Calculated properties

a-InGaZnO₄, O atom (bonded to 1 In and 2 Ga; to 1 In, 2 Ga and 1 Zn without the defect; 2.86 Å from the defect) at interstitial H (charge +1; as a hydroxyl; nearest metals Ga at 2.3 Å, Zn at 2.6 Å, In at 2.8 Å, In at 2.9 Å and In at 3.0 Å) / r2SCAN (remark: not checked against measurements; a learned potential made the glass; includes a lasting rearrangement of the glass; without the cell's charged background, about 0.2 eV higher per unit of positive charge; with the core hole its sign may differ) / initial-state O 1s binding energy relative to the average for oxygen in the defect-free film: 0.12 eV / O 1s binding energy shift in the initial-state approximation, relative to the same atom without the defect: -0.20 eV
the reaction CH3OH* + O* → CH3O* + OH* on Ru(0001) precovered with 11.8 O per nm², 1.02 nm² cell / RPBE//rev-vdW-DF2 / activation energy E_a (reference: reactants adsorbed separately): 0.66 eV / reverse activation energy relative to the separately adsorbed products: 0.58 eV / E_TS(covered) − E_TS(clean), both relative to the gas phase: 1.44 eV
formation of [WOF₅(OH)]²⁻ from [WO₂F₄]²⁻ and HF in aqueous solution / PBE0-D3(BJ)/SMD//B3LYP-D4 with no outer waters (remark: not checked against measurements, and ωB97M-V/SMD's mean absolute error on binding constants is 8.1 log units) / log_10 K (25 °C): -7.6
electron-induced ion-pair dissociation of gaseous Zn(GeH₃)Cl into GeH₃⁺ and ZnCl⁻ / PBE0-D3(BJ)//ωB97X-D3(BJ) (remark: not checked against measurements) / thermochemical threshold at 0 K: 8.87 eV
otherwise H-covered 4H-SiC(000-1) with bilayer steps, reaction PH3(g) → PH2* + H* (dissociative adsorption; PH2 goes to the Si atom and H to the C atom) at an atom of a step's edge and a top atom bonded to it (bare Si and bare C), 2.62 nm² cell / rev-vdW-DF2//r²SCAN+rVV10 (remark: not checked against measurements) / adsorption energy before reaction, E(adsorbed) − E(separated): -0.73 eV / reaction energy relative to the separated reactants: -2.76 eV
amorphous In-Ga-Zn-O (In:Ga:Zn = 3:1:2), Ga atom (bonded to 4 O; 3.14 Å from the defect) at an O vacancy (charge 0; the missing O was bonded to 2 In and 1 Ga; nearest metals In at 1.5 Å, In at 1.6 Å, Ga at 2.9 Å, Ga at 3.1 Å and In at 3.4 Å) / r2SCAN (remark: not checked against measurements; a learned potential made the glass; it may ionize in a larger cell; includes a lasting rearrangement of the glass; with the core hole its sign may differ) / initial-state Ga 1s binding energy relative to the average for gallium in the defect-free film: -0.09 eV / Ga 1s binding energy shift in the initial-state approximation, relative to the same atom without the defect: 0.13 eV
Cs₂AgAuCl₆ [Fm3̄m, no. 225], DFT-r2SCAN optimised crystal structure / r²SCAN + SOC (remark: without dispersion, so weakly bound layers or chains may lie too far apart) / resistivity–mean free path product, constant-λ approximation: 37.9 ×10⁻¹⁶ Ω m²
slab model of the monoclinic Hf₀.₅Zr₀.₅O₂ (1̄11) surface (P21/c, free-standing, 2 cation layers), Hf and Zr on alternate atomic planes, top and bottom surfaces each with 4 × (2 F in place of one O) per 44 Å² cell / HSE06 on r²SCAN+rVV10 geometries (remark: not checked against measurements; it may have no barrier to the lower form; only metastable; the k-mesh can miss a band edge) / ionisation energy on the higher-vacuum-level side: 11.07 eV / ionisation potential referenced to the lower of the two faces' vacuum levels: 10.50 eV / depth of the conduction band minimum below the higher of the two surface vacuum levels: 4.86 eV / depth of the conduction band minimum below the lower of the two surface vacuum levels: 4.28 eV / computed bandgap energy (counting any surface states): 6.21 eV